| Compound | System | Functional | Remark | Result |
|---|---|---|---|---|
| the reaction HfI4* + SiCl3* → HfI3* + SiCl3I* on Si-terminated HfSi(210) (axes b < c < a) | - | harmonic transition-state theory on RPBE//rev-vdW-DF2 | close to its periodic image, so may depend on the cell's size; the barrier may be too low, as DFT didn't follow the whole path; a much lower path may exist | log10 of the forward rate coefficient in s⁻¹ per surface site at 200 °C, for unit coverages of the reactants -6.4; log10 of the forward rate coefficient in s⁻¹ per surface site at 300 °C, for unit coverages of the reactants -3.1; log10 of the forward rate coefficient in s⁻¹ per surface site at 400 °C, for unit coverages of the reactants -0.8 |
| surface reaction Si3H8* → SiH3SiH2SiH2* + H* over CoSi(100) (Co/Si termination) at an acac coverage of 2.6 per nm² | 1.56 nm² cell, acac: acetylacetonate | harmonic transition-state theory on RPBE//rev-vdW-DF2 | an adsorbate has partly split; it may split as it lands | log₁₀ of the forward rate constant kf (s⁻¹) at 200 °C 7.9; log₁₀ of the forward rate constant kf (s⁻¹) at 300 °C 8.8; log₁₀ of the forward rate constant kf (s⁻¹) at 400 °C 9.4 |
| the reaction AlH2(acac)* → AlH(acac)* + H* on Al/Ru-terminated RuAl(110) | acac: acetylacetonate | harmonic transition-state theory on RPBE//rev-vdW-DF2 | - | log₁₀ of the forward rate constant kf (s⁻¹) at 200 °C 11.1; log₁₀ of the forward rate constant kf (s⁻¹) at 300 °C 11.5; log₁₀ of the forward rate constant kf (s⁻¹) at 400 °C 11.8; log10 of the probability of reaction per surface impingement from the gas at 300 °C 0.0 |
| SiH2I2* → SiHI2* + H* step on Ni-terminated δ-Ni2Si(100), indexed with b < a < c, at an Si precoverage of 13.4 nm⁻² | 1.05 nm² cell | harmonic transition-state theory on r2SCAN+rVV10//rev-vdW-DF2 | the same calculation in rev-vdW-DF2 missed its lab check on clean surfaces' barriers; the surface itself rearranges | log₁₀ of the forward rate constant kf (s⁻¹) at 200 °C 9.9; log₁₀ of the forward rate constant kf (s⁻¹) at 300 °C 10.4; log₁₀ of the forward rate constant kf (s⁻¹) at 400 °C 10.8; log10 of the reverse rate constant in s⁻¹ at 300 °C, per site at unit coverages -6.2; log10 of the probability of reaction per surface impingement from the gas at 300 °C -1.2 |
| surface dissociation step HfI2* + * → HfI* + I* on Hf/N-terminated HfN(100) | - | harmonic transition-state theory on optB88-vdW//rev-vdW-DF2 | the same calculation in rev-vdW-DF2 missed its lab check on barriers; the saddle has no imaginary mode on a rigid slab | log₁₀ of the forward rate constant kf (s⁻¹) at 200 °C 4.3; log₁₀ of the forward rate constant kf (s⁻¹) at 300 °C 5.7; log₁₀ of the forward rate constant kf (s⁻¹) at 400 °C 6.7; log10 of the reverse rate constant in s⁻¹ at 300 °C, per site at unit coverages 11.1 |
| reaction Zr(cyclo[CCHCHCHCH])CpCl2* → ZrCpCl2* + cyclo[CCHCHCHCH]* on Si-terminated ZrSi2(021) (axes c < a < b) | - | harmonic transition-state theory on rev-vdW-DF2 | this method missed its lab check on barriers; the saddle has no imaginary mode on a rigid slab; the barrier may be too low, as DFT didn't follow the whole path; DFT didn't follow the whole path | log₁₀ of the forward rate constant kf (s⁻¹) at 200 °C -0.8; log₁₀ of the forward rate constant kf (s⁻¹) at 300 °C 1.6; log₁₀ of the forward rate constant kf (s⁻¹) at 400 °C 3.4; log10 of the reverse rate constant in s⁻¹ at 300 °C, per site at unit coverages -2.8 |
| dissociation of adsorbed SiH3CH3 into adsorbed CH3 and SiH3 on the Si-terminated (112) surface of tetragonal MoSi2 carrying 16.9 Si adatoms per nm² | 1.24 nm² cell | harmonic transition-state theory on optB88-vdW//rev-vdW-DF2 | the same calculation in rev-vdW-DF2 missed its lab check on clean surfaces' barriers; the surface itself rearranges; the layer rearranges into a lower form than its reference; the layer has a lower arrangement that the search missed; counts from the reactant's rearranged layer; the top may be too high, as its layer is in a higher form than the reactant's | log₁₀ of the forward rate constant kf (s⁻¹) at 200 °C -5.0; log₁₀ of the forward rate constant kf (s⁻¹) at 300 °C -2.1; log₁₀ of the forward rate constant kf (s⁻¹) at 400 °C -0.1 |
| the reaction Al(CH3)2Cl* → Al(CH3)Cl* + CH3* on Al/Ni-terminated NiAl(110) precovered with 7.5 CH3 per nm² | 0.94 nm² cell | harmonic transition-state theory on optB88-vdW//rev-vdW-DF2 | the same calculation in rev-vdW-DF2 missed its lab check on clean surfaces' barriers; an adsorbed state may be short-lived; the layer has a lower arrangement that the search missed; the barrier may be far too high, as the path may not begin at the reactant's lowest pose; the saddle has no imaginary mode on a rigid slab; the layer rearranges into a higher form than its reference, and a lower one may exist; may be too fast, as any rise to the separated fragments isn't counted | log₁₀ of the forward rate constant kf (s⁻¹) at 200 °C -3.8; log₁₀ of the forward rate constant kf (s⁻¹) at 300 °C -1.4; log₁₀ of the forward rate constant kf (s⁻¹) at 400 °C 0.2 |
| reaction Ti(CH2)(CH3)Cp2* → Ti(CH3)Cp2* + CH2* on N/Ti-terminated TiN(100) | - | harmonic transition-state theory on r2SCAN+rVV10//rev-vdW-DF2 | the same calculation in rev-vdW-DF2 missed its lab check on barriers; the barrier may be too low, as DFT didn't follow the whole path | log₁₀ of the forward rate constant kf (s⁻¹) at 200 °C 1.3; log₁₀ of the forward rate constant kf (s⁻¹) at 300 °C 3.5; log₁₀ of the forward rate constant kf (s⁻¹) at 400 °C 5.0; log10 of the reverse rate constant in s⁻¹ at 300 °C, per site at unit coverages 4.9 |
| the reaction CH3CH2I* → C2H5* + I* on Rh(111) precovered with 9.9 CO per nm² | 1.01 nm² cell | harmonic transition-state theory on rev-vdW-DF2 | this method missed its lab check on clean surfaces' barriers | log₁₀ of the forward rate constant kf (s⁻¹) at 200 °C 3.5; log₁₀ of the forward rate constant kf (s⁻¹) at 300 °C 5.0; log₁₀ of the forward rate constant kf (s⁻¹) at 400 °C 6.2; log10 of the reverse rate constant in s⁻¹ at 300 °C, per site at unit coverages 4.8 |
| the reaction SiH2I2* → SiHI2* + H* on Si-terminated CoSi2(111) precovered with 6.3 CH2CHCH2 per nm² | 1.12 nm² cell | harmonic transition-state theory on r2SCAN+rVV10//rev-vdW-DF2 | the same calculation in rev-vdW-DF2 missed its lab check on clean surfaces' barriers; the surface itself rearranges; the layer rearranges into a higher form than its reference, and a lower one may exist; the search may have missed a lower arrangement of the layer; the barrier may be too low, as DFT didn't follow the whole path; may be too fast, as any rise to the separated fragments isn't counted | log₁₀ of the forward rate constant kf (s⁻¹) at 200 °C -8.9; log₁₀ of the forward rate constant kf (s⁻¹) at 300 °C -5.1; log₁₀ of the forward rate constant kf (s⁻¹) at 400 °C -2.5; log10 of the reactive sticking coefficient at 300 °C, neglecting site blocking by the layer -18.2 |
| reaction Ru(C2H5)Cp(CO)2* + O* → Ru(C2H5)(CO)2* + cyclo[CH(O)CHCHCHCH]* on Ru(10-15) precovered with 5.9 O per nm² | 1.69 nm² cell | harmonic transition-state theory on optB88-vdW//rev-vdW-DF2 | the same calculation in rev-vdW-DF2 missed its lab check on clean surfaces' barriers; the layer rearranges into a higher form than its reference, and a lower one may exist; the barrier may be far too high, as the path may not begin at the reactant's lowest pose; the search may have missed a lower arrangement of the layer; a lower path, on which other bonds change too, may exist; the barrier may be too low, as DFT didn't follow the whole path; a lower path may have been missed; DFT didn't follow the whole path; may be too fast, as any rise to the separated fragments isn't counted | log10 of the forward rate coefficient in s⁻¹ per surface site at 200 °C, for unit coverages of the reactants -11.7; log10 of the forward rate coefficient in s⁻¹ per surface site at 300 °C, for unit coverages of the reactants -7.3; log10 of the forward rate coefficient in s⁻¹ per surface site at 400 °C, for unit coverages of the reactants -4.3 |
| CHC(C)O* → CCO* + CH* on Ir(100) | - | harmonic transition-state theory on optB88-vdW//rev-vdW-DF2 | the same calculation in rev-vdW-DF2 missed its lab check on barriers | log₁₀ of the forward rate constant kf (s⁻¹) at 200 °C 6.3; log₁₀ of the forward rate constant kf (s⁻¹) at 300 °C 7.6; log₁₀ of the forward rate constant kf (s⁻¹) at 400 °C 8.5; log10 of the reverse rate constant in s⁻¹ at 300 °C, per site at unit coverages -1.9 |
| the reaction WF6* → WF5* + F* on Si-terminated tetragonal WSi2(112) precovered with 4.8 CH3 per nm² | 1.24 nm² cell | harmonic transition-state theory on RPBE//rev-vdW-DF2 | the layer rearranges into a higher form than its reference, and a lower one may exist; DFT didn't follow the whole path; may be too fast, as any rise to the separated fragments isn't counted | log₁₀ of the forward rate constant kf (s⁻¹) at 200 °C -15.9; log₁₀ of the forward rate constant kf (s⁻¹) at 300 °C -11.0; log₁₀ of the forward rate constant kf (s⁻¹) at 400 °C -7.5; log10 of the reactive sticking coefficient at 300 °C, neglecting site blocking by the layer -26.3 |
| the reaction SiCl2CH3* → CH3* + SiCl2* on Si/Ti-terminated Ti5Si3(0001) | - | harmonic transition-state theory on optB88-vdW//rev-vdW-DF2 | the same calculation in rev-vdW-DF2 missed its lab check on barriers; the program warned about an electronic state | log₁₀ of the forward rate constant kf (s⁻¹) at 200 °C -3.6; log₁₀ of the forward rate constant kf (s⁻¹) at 300 °C -0.5; log₁₀ of the forward rate constant kf (s⁻¹) at 400 °C 1.6; log10 of the reverse rate constant in s⁻¹ at 300 °C, per site at unit coverages -4.9 |
| reaction Al(C2H5)2(EtCp)* → Al(C2H5)2* + (EtCp)* on Al/Ir-terminated IrAl(110) | - | harmonic transition-state theory on rev-vdW-DF2 | this method missed its lab check on barriers; an adsorbate's ring lies on the surface, and has nearly left its metal | log₁₀ of the forward rate constant kf (s⁻¹) at 200 °C 5.9; log₁₀ of the forward rate constant kf (s⁻¹) at 300 °C 7.2; log₁₀ of the forward rate constant kf (s⁻¹) at 400 °C 8.2 |
| reaction SiH2I2* → SiH2I* + I* on Si-terminated NiSi2(111) precovered with 5.2 CH2CHCH2 per nm² | 1.15 nm² cell | harmonic transition-state theory on optB88-vdW//rev-vdW-DF2 | the same calculation in rev-vdW-DF2 missed its lab check on clean surfaces' barriers; the surface itself rearranges; the layer has a lower arrangement that the search missed; the barrier may be too high, as the path starts above the reactants' lowest state; the layer rearranges into a higher form than its reference, and a lower one may exist; the search may have missed a lower arrangement of the layer; only an estimate, as no saddle converged | log₁₀ of the forward rate constant kf (s⁻¹) at 200 °C -6.4; log₁₀ of the forward rate constant kf (s⁻¹) at 300 °C -3.0; log₁₀ of the forward rate constant kf (s⁻¹) at 400 °C -0.7; log10 of the reverse rate constant in s⁻¹ at 300 °C, per site at unit coverages -2.5 |
| H2O2* → OOH* + H* on Mo(110) already carrying 4.5 × 10¹⁴ N(CH3)2/cm² | 1.12 nm² cell | harmonic transition-state theory on RPBE//rev-vdW-DF2 | the path may rise further; only an estimate, as no saddle converged; further bonds break past the saddle; the reactant is unbound in this method, so this means little | log₁₀ of the forward rate constant kf (s⁻¹) at 200 °C 9.9; log₁₀ of the forward rate constant kf (s⁻¹) at 300 °C 10.3; log₁₀ of the forward rate constant kf (s⁻¹) at 400 °C 10.6 |
| the reaction NH3* + Cl* → NH2* + HCl* on Si/Ti-terminated C54-TiSi2(131) (axes a < b < c) | - | harmonic transition-state theory on RPBE//rev-vdW-DF2 | freeing the products takes more than this barrier; a reactant or product has no intact minimum | log10 of the forward rate coefficient in s⁻¹ per surface site at 200 °C, for unit coverages of the reactants -11.8; log10 of the forward rate coefficient in s⁻¹ per surface site at 300 °C, for unit coverages of the reactants -7.7; log10 of the forward rate coefficient in s⁻¹ per surface site at 400 °C, for unit coverages of the reactants -4.7 |
| AlH(CH3)2(a) → Al(CH3)2(a) + H(a) on Al-terminated Al3Ta(110) predosed to a coverage of 17.9 Ta atoms/nm² | 1.4 nm² cell | harmonic transition-state theory on r2SCAN+rVV10//rev-vdW-DF2 | the same calculation in rev-vdW-DF2 missed its lab check on clean surfaces' barriers; it may split as it lands | log₁₀ of the forward rate constant kf (s⁻¹) at 200 °C 11.4; log₁₀ of the forward rate constant kf (s⁻¹) at 300 °C 11.8; log₁₀ of the forward rate constant kf (s⁻¹) at 400 °C 12.1 |
| reaction CH3OH* → CH3* + OH* on Al/Cu-terminated θ-CuAl2(101) | - | harmonic transition-state theory on RPBE//rev-vdW-DF2 | - | log₁₀ of the forward rate constant kf (s⁻¹) at 200 °C 0.2; log₁₀ of the forward rate constant kf (s⁻¹) at 300 °C 2.4; log₁₀ of the forward rate constant kf (s⁻¹) at 400 °C 3.9; log10 of the reverse rate constant in s⁻¹ at 300 °C, per site at unit coverages -10.4; log10 of the probability of reaction per surface impingement from the gas at 300 °C -12.0 |
| reaction Al(CH3O)* → Al* + CH3O* on Al-terminated D023-ZrAl3(110) | - | harmonic transition-state theory on RPBE//rev-vdW-DF2 | the barrier may be far too high, as the top wasn't joined to the reactant; no saddle, as the path falls straight to the products | log₁₀ of the forward rate constant kf (s⁻¹) at 200 °C 9.2; log₁₀ of the forward rate constant kf (s⁻¹) at 300 °C 9.8; log₁₀ of the forward rate constant kf (s⁻¹) at 400 °C 10.3; log10 of the reverse rate constant in s⁻¹ at 300 °C, per site at unit coverages 5.4 |
| the reaction Si2H6* → 2 SiH3* on Ni/Si-terminated NiSi(111) precovered with 1.9 acac per nm² | 1.54 nm² cell, acac: acetylacetonate | harmonic transition-state theory on RPBE//rev-vdW-DF2 | the path may rise further; only an estimate, as no saddle converged; the reactant is unbound in this method, so this means little | log₁₀ of the forward rate constant kf (s⁻¹) at 200 °C 1.7; log₁₀ of the forward rate constant kf (s⁻¹) at 300 °C 3.2; log₁₀ of the forward rate constant kf (s⁻¹) at 400 °C 4.3 |
| Al(CH3)2Cl2* → Al(CH3)2Cl* + Cl* on the Al-terminated Ni2Al3(10-11) surface | - | harmonic transition-state theory on optB88-vdW//rev-vdW-DF2 | the same calculation in rev-vdW-DF2 missed its lab check on barriers | log₁₀ of the forward rate constant kf (s⁻¹) at 200 °C 10.4; log₁₀ of the forward rate constant kf (s⁻¹) at 300 °C 10.7; log₁₀ of the forward rate constant kf (s⁻¹) at 400 °C 10.9; log10 of the reverse rate constant in s⁻¹ at 300 °C, per site at unit coverages 9.1 |
| reaction Mo((CH3)3CNH)((CH3)3CN)N* → Mo((CH3)3CN)N* + (CH3)3CNH* on Mo/N-terminated β-Mo2N(001) | - | harmonic transition-state theory on RPBE//rev-vdW-DF2 | - | log₁₀ of the forward rate constant kf (s⁻¹) at 200 °C 0.6; log₁₀ of the forward rate constant kf (s⁻¹) at 300 °C 2.7; log₁₀ of the forward rate constant kf (s⁻¹) at 400 °C 4.2 |
| reaction Pt(CH3)2(CO)2* → Pt(CH3)2(CO)* + CO* on Si-terminated PtSi(011) (axes b < a < c) precovered with 17.7 Pt per nm² | 1.58 nm² cell | harmonic transition-state theory on rev-vdW-DF2 | this method missed its lab check on clean surfaces' barriers; an adsorbed state may be short-lived; it may split as it lands; may be too fast, as any rise to the separated fragments isn't counted | log₁₀ of the forward rate constant kf (s⁻¹) at 200 °C 11.7; log₁₀ of the forward rate constant kf (s⁻¹) at 300 °C 11.9; log₁₀ of the forward rate constant kf (s⁻¹) at 400 °C 12.0 |
| decomposition of surface-bound SiH2OH to surface-bound SiH2 and OH on silicon-terminated Mo5Si3(110) | - | harmonic transition-state theory on optB88-vdW//rev-vdW-DF2 | the same calculation in rev-vdW-DF2 missed its lab check on barriers | log₁₀ of the forward rate constant kf (s⁻¹) at 200 °C 4.0; log₁₀ of the forward rate constant kf (s⁻¹) at 300 °C 5.5; log₁₀ of the forward rate constant kf (s⁻¹) at 400 °C 6.6; log10 of the reverse rate constant in s⁻¹ at 300 °C, per site at unit coverages 8.4 |
| the reaction CHCHCCHCHCHC* → CCHCHCHC* + C2H2* on Pt(111) | - | harmonic transition-state theory on rev-vdW-DF2 | this method missed its lab check on barriers | log₁₀ of the forward rate constant kf (s⁻¹) at 200 °C 0.2; log₁₀ of the forward rate constant kf (s⁻¹) at 300 °C 2.6; log₁₀ of the forward rate constant kf (s⁻¹) at 400 °C 4.3; log10 of the reverse rate constant in s⁻¹ at 300 °C, per site at unit coverages 0.8 |
| reaction Si(CH3)2(OCH(CH2N(CH3)2)(CH3))* → dmap* + Si(CH3)2* on Ni(111) | dmap: 1-dimethylamino-2-propoxide | harmonic transition-state theory on optB88-vdW//rev-vdW-DF2 | the same calculation in rev-vdW-DF2 missed its lab check on barriers | log₁₀ of the forward rate constant kf (s⁻¹) at 200 °C 4.9; log₁₀ of the forward rate constant kf (s⁻¹) at 300 °C 6.3; log₁₀ of the forward rate constant kf (s⁻¹) at 400 °C 7.4; log10 of the reverse rate constant in s⁻¹ at 300 °C, per site at unit coverages 7.0 |